Computed values

* theta-aluminum(III) oxide, gallium substitutional on aluminum next to a nitrogen substitutional on oxygen, charge 0, spin 1/2, on the Al site with 4 O at a mean 1.77 Å and the O site with 3 Al at a mean 1.79 Å, about C1 symmetry, nucleus: O with 3 Al at 1.75 to 1.88 Å, 2.85 Å from the atom with the most spin: hybrid DFT (HSE06) ¹⁷O A-tensor eigenvalue of smallest magnitude 0.05 MHz, principal component of A(¹⁷O) with the second-largest magnitude 0.07 MHz, oxygen-17 hyperfine interaction tensor eigenvalue farthest from zero -7.05 MHz, core contribution to the ¹⁷O Fermi contact term 1.66 MHz
* monoclinic hafnium(IV) oxide, osmium substitutional on hafnium, charge -3, spin 1/2, about C1 symmetry, nucleus: Hf with 7 O at 2.06 to 2.32 Å and 1 Os at 2.62 Å, 2.62 Å from the atom with the most spin: r2SCAN on HSE06 geometries (remark: this charge is never the stable one) N↑ − N↓ in the atom's Voronoi cell -0.027 electrons
* HCHO* → CH2* + O* on Rh(111) with 2.5 nm⁻² of preadsorbed N,N'-dimethylacetamidinate, 1.57 nm² cell, Me-amd: N,N'-dimethylacetamidinate: rev-vdW-DF2 (remark: this method missed its lab check on clean surfaces' barriers; any barrier to entering the layer is left out) transition-state energy relative to the gas-phase reactant -0.05 eV
* Ge4Se3S [P-1, no. 2], phosphorus substitutional on sulfur, alloy with an ordered atomic arrangement: r2SCAN+rVV10 nearest-neighbour distance d_NN of P (neighbour: Ge), charge -1 2.44 Å, P displacement from the ideal lattice site, charge state -1 0.15 Å
* cobalt substituted for rhodium at the coincidence interface of RhAl(110) and oxygen-terminated alpha-quartz SiO2(0001), one impurity atom per 1.25 nm², near-coincidence match of 10:6 surface cells, in-plane rotation 0°, misfit accommodated by straining SiO2 0.9% and -1.1%: RPBE (remark: the same calculation in r2SCAN missed its lab check; an idealized interface, with no sites tried inside the SiO2; the partner has distorted; the conductor would break within itself first; the fracture surfaces are metastable; the bare oxygen-rich face may have a lower form) Rice-Wang embrittlement energy per solute atom, signed negative for embrittlers and positive for cohesion enhancers, solute ending up on the RhAl fracture surface 0.50 eV
* P in place of Ir at the IrAl(110) / TaN(0001) (WC-type, Ta-terminated) coincidence interface, one impurity atom per 1.14 nm², near-coincidence match of 9:16 surface cells, in-plane rotation 5.9°, misfit accommodated by straining TaN -0.4% and -4.2%: DFT-PBEsol (remark: not checked against measurements; an idealized interface, with no sites tried inside the TaN) energy of the solute at its most stable segregation site minus that on a substitutional site in bulk IrAl -1.94 eV
* amorphous SiO2 with fluorine, reconstructed, one impact of a neutral 50 eV Ar atom, off-normal angle 30°, line of incidence missing O at 2.6 Å below the top by 1.24 Å and Si at 4.0 Å below the top by 1.90 Å, substrate at 0 K, at the time of maximum projectile force: DFT (r2SCAN) (remark: not checked against measurements; one trajectory, not a mean; a learned potential made the glass) E_pot relative to the resting slab plus the isolated projectile 7.81 eV
* elemental tantalum (Ta) [Im-3m, no. 229], random distribution of Ge on the Ta sublattice, mean over directions with stationary atoms, 6.0 defects for every 100 sites of the host lattice: LDA + Kubo-Greenwood on PBEsol geometries ρ_res 33.5 μΩ·cm, specific residual resistivity of the defects ρ_0/c 5.6 μΩ cm per % of sites
* reaction MoCp(CO)2(NO)* → Mo(cyclo[CCHCHCHCH])(CO)2(NO)* + H* on Mo(110) precovered with 4.6 NH per nm², 1.75 nm² surface supercell: rev-vdW-DF2 (remark: the barrier may be far too high, as the path may not begin at the reactant's lowest pose) length of the breaking C-H bond in the transition state 1.45 Å, imaginary frequency of the transition state (magnitude, rigid slab) 1002 1/cm, total net Bader charge of the adsorbed species in the TS geometry -2.64 e, ZPVE correction to the forward barrier height -0.17 eV
* decomposition of adsorbed Ru(acac)3 to adsorbed Ru(acac)2 and adsorbed acetylacetonate on the ruthenium (0001) surface precovered with 5.0 oxygen atoms per square nanometer, 1.59 nm² cell, acac: acetylacetonate: r2SCAN+rVV10//rev-vdW-DF2 (remark: the same calculation in rev-vdW-DF2 missed its lab check on clean surfaces' barriers; the barrier may be far too high, as the path may not begin at the reactant's lowest pose; DFT didn't follow the whole path) forward barrier E_a,fwd, referenced to the adsorbed reactant 1.42 eV
* MgO [Fm-3m], Re on Mg's site, charge +2, spin 3/2, about Oh symmetry, nucleus: O with 1 Re at 2.04 Å and 5 Mg at 2.15 to 2.22 Å, 2.04 Å from the atom with the most spin, mean of 6 alike: DD-PBE0 on HSE06 geometries ¹⁷O A_iso -2.32 MHz, ¹⁷O anisotropic hfi parameter (A∥ − a)/2 3.27 MHz, e²qQ/h for ¹⁷O -3.16 MHz, N↑ − N↓ in the atom's Voronoi cell 0.113 electrons
* capacitor at V = 0 (film: wurtzite Zn0.67Mg0.33O (0001), both electrodes: VN (111) with V termination), monodomain film with 8 cation planes, chemically ordered with the minority cation in zigzag chains, lattice mismatch taken up by straining the rocksalt VN: r2SCAN+rVV10 (remark: not checked against measurements; an electrode reconstructed; an interface reacted) mid-film strain along the film normal, referenced to bulk with identical in-plane lattice constants 0.5 %
* Al–N(CH3)2 bond scission in Al(N(CH3)2)2* giving Al(N(CH3)2)* + N(CH3)2* on Al-terminated Ni2Al3(10-11): harmonic transition-state theory on r2SCAN+rVV10//rev-vdW-DF2 (remark: the same calculation in rev-vdW-DF2 missed its lab check on barriers) log10 of the forward rate constant in s⁻¹ at 200 °C 5.1, log10 of the forward rate constant in s⁻¹ at 300 °C 6.7, log10 of the forward rate constant in s⁻¹ at 400 °C 7.8, lg(k_rev/s⁻¹) at 300 °C, site-normalised, unit coverages 5.4
* amorphous indium gallium zinc oxide with an atomic ratio of In:Ga:Zn = 1:4:1, H atom (of a hydroxyl; nearest O at 0.973 and 2.01 Å; its O has Ga at 1.87 Å (which has 4 O), In at 2.24 Å (6 O), Zn at 2.49 Å (4 O)) at interstitial H (charge +1; as a hydroxyl; nearest metals Ga at 2.3 Å, Ga at 2.6 Å, In at 2.7 Å, Zn at 3.0 Å and Ga at 3.2 Å): HSE06 on r2SCAN geometries (remark: such values missed their lab check, which had only other elements; a learned potential made the glass) C_Q (e²qQ/h) of ²H 0.272 MHz, η_Q 0.08
* amorphous indium gallium zinc oxide with an atomic ratio of In:Ga:Zn = 5:1:6, Zn atom (bonded to 4 O; 3.14 Å from the defect) at an O vacancy holding two H (charge +2; as one H on metal and a hydroxyl; the missing O was bonded to 1 In and 2 Zn; nearest metals Zn at 1.9 Å, Zn at 2.0 Å, In at 2.2 Å, Zn at 2.7 Å and Zn at 3.1 Å): HSE06 on r2SCAN geometries (remark: such values missed their lab check; a learned potential made the glass) QCC C_Q for Zn-67 29.5 MHz
* 4H-carborundum, silver substitutional on silicon, 4H polytype, charge -1, spin 1, on the hexagonal site of Si, about C3v symmetry, nucleus: Si with 4 C at 1.83 to 1.89 Å, 1.83 Å from the atom with the most spin, mean of 3 alike: hybrid DFT (HSE06) N↑ − N↓ in the atom's Voronoi cell 0.001 electrons, integrated s spin density inside the atomic PAW sphere -0.002 electrons, PAW-sphere p spin population of the atom -0.005 electrons, d-orbital spin population in the atom's PAW sphere 0.006 electrons
* product adduct of the vapor-phase abstraction step RuCl2(CO)3 + CH3 → RuCl(CO)3 + CH3Cl, multiplicity = 2: PW6B95-D3(BJ)//ωB97X-D3(BJ) (remark: not checked against measurements) enthalpy at 298 K with respect to the infinitely separated reactants -106.7 kJ/mol
* tetragonal rutile tin(IV) oxide, silicon substitutional on tin, total spin moment of 1 μB in the +1 charge state and 0 μB in the 0 charge state: DD-r2SCAN (+1/0) charge transition level above the VBM 1.17 eV, (+1/0) charge transition level below the CBM 2.82 eV
* F adsorbed on clean GaAs(110), coverage 17.7 nm⁻², reaction 1/2 F2(g) → F(surface), surface unit cell of 1.35 nm²: RPBE//r2SCAN+rVV10 (remark: r2SCAN+rVV10 missed its lab check on metals; a rebuilt layer, which a real surface needn't reach) average reaction energy from zero to this coverage -2.97 eV, mean differential reaction energy over the coverage step from 13.3 per nm² to this coverage -2.79 eV
* tungsten hemicarbide (W2C) [P-31m, no. 162], vacancy-assisted iridium migration, W-site substitutional–vacancy pair, vacancy also on the W site: RPBE on r2SCAN geometries (remark: not checked against measurements) vacancy–solute binding energy, positive for attraction 0.43 eV
* clean Cu(110) surface after addition of 11.2 Br/nm², recoil ejection of Br from the surface, 4.446 eV Br recoil perpendicular to and away from the surface, outermost site, 2 Br–Cu surface bonds, cell area 0.72 nm², 0 K, one run: r2SCAN molecular dynamics ΔE_pot(t = 16.46 fs) 0.51 eV, ΔE_pot(t = 35.04 fs) 1.42 eV, ΔE_pot(t = 56.96 fs) 2.21 eV, ΔE_pot(t = 78.82 fs) 2.72 eV, ΔE_pot(t = 110.67 fs) 3.11 eV, ΔE_pot(t = 152.52 fs) 3.29 eV
* Sc(N(CH3)2)3 adsorbed on Al/Sc-terminated Al3Sc(111) precovered with 10.3 H per nm², 2.03 nm² surface supercell: RPBE//rev-vdW-DF2 (remark: the same calculation in rev-vdW-DF2 missed its lab check on clean surfaces; the surface itself rearranges) binding energy to the surface (negative if bound) -0.20 eV, adsorption energy penalty vs. the clean surface (positive = weaker binding) 0.55 eV
* amorphous In-Ga-Zn oxide (In:Ga:Zn = 1:1:4), O atom (bonded to 2 In and 2 Zn at 1.97 to 2.48 Å), defect-free, quenched sample 6: HSE06 on r2SCAN geometries (remark: such values missed their lab check; a learned potential made the glass) ¹⁷O quadrupolar coupling constant C_Q 1.90 MHz
* hexagonal gallium mononitride, boron substitutional on gallium next to a gallium interstitial, charge 0, spin 1/2, about Cs symmetry, nucleus: Ga with 3 N at 1.93 to 1.95 Å and 1 B at 2.02 Å, 2.74 Å from the atom with the most spin: hybrid DFT (HSE06) ⁶⁹Ga quadrupole coupling constant 11.3 MHz, quadrupolar asymmetry parameter η_Q 0.86, N↑ − N↓ in the atom's Voronoi cell 0.135 electrons, integrated s spin density inside the atomic PAW sphere 0.047 electrons, PAW-sphere p spin population of the atom 0.096 electrons, d-orbital spin population in the atom's PAW sphere 0.010 electrons
* titanium(III) nitride (TiN) [Fm-3m, no. 225], rhodium substitutional on nitrogen: DFT (r2SCAN) (remark: not checked against measurements) dissolution energy of Rh with bulk Rh and N2 as reference states 6.99 eV
* Si(100)-p(2×2) + 5.1 I/nm², adsorbed on the bare buckled-dimer surface, removal of one surface atom as SiI(g), surface unit cell of 1.18 nm²: RPBE//r2SCAN+rVV10 (remark: not checked against measurements; an upper bound) removal energy at the easiest site found, with any ligands taken from the surface 4.41 eV
* otherwise adsorbate-free GaAs(110) surface, reaction CH3* + H* → CH4(g) (recombinative desorption) at two bonded surface atoms (Ga-CH3 and N-H), surface cell area 1.35 nm²: r2SCAN+rVV10 d(C–H) at the TS (bond formed) 1.41 Å, TS bond length of the Ga–C bond that is cleaved 2.21 Å, TS bond length of the N–H bond that is cleaved 1.37 Å, lower limit of the transition-state imaginary frequency 1558 1/cm
* (001)-oriented tetragonal SrTiO3 with a clean TiO2-terminated surface, etch step SOCl2(g) → 2 Cl (each on 1 Ti) + SO (on 2 O and 1 Ti) (SOCl2 breaking its S-Cl bond), surface unit cell of 1.21 nm²: HSE06-D3(BJ)//r2SCAN+rVV10 (remark: not checked against measurements) reaction energy from the separated reactants to the product -4.23 eV
* a-InZnO (In:Zn = 1:2), In atom (neighbours O at 2.04, 2.06, 2.10, 2.20 and 2.47 Å; nearest metal Zn at 3.18 Å), pristine structure from quench run 4: LAK ΔSCF on r2SCAN geometries (remark: not checked against measurements; a learned potential made the glass) ΔE_B(In 3d) with respect to the pristine-film In average 0.13 eV
* amorphous In-Zn oxide (In:Zn = 5:1), In atom (bonded to 6 O at 2.12 to 2.37 Å) (the lower in coupling of 2 such), defect-free, quenched sample 4: DFT (r2SCAN) (remark: such values missed their lab check, which had only other elements; a learned potential made the glass) ¹¹⁵In C_Q -182 MHz, η_Q 0.85
* H interstitial in amorphous In-Si-O (In:Si = 5:1), site average: HISS (remark: a learned potential made the glass; not checked against measurements; some of its traps are shallow in r2SCAN, and may ionise in a larger cell) (+1/−1) charge transition level below the CBM -0.46 eV, depth of the ε(+1/-1) transition level below the CBM, after any downhill hop at each charge -0.52 eV
* CH2CHCH_ad on the RhAl(110) facet terminated by both Al and Rh and already bearing Al(CH3) at a surface density of 4.0 nm⁻², 1.01 nm² surface supercell: optB88-vdW//rev-vdW-DF2 (remark: the same calculation in rev-vdW-DF2 missed its lab check on clean surfaces) formation energy referenced to gas-phase CH4 and H2 3.32 eV, adsorption energy penalty vs. the clean surface (positive = weaker binding) 0.06 eV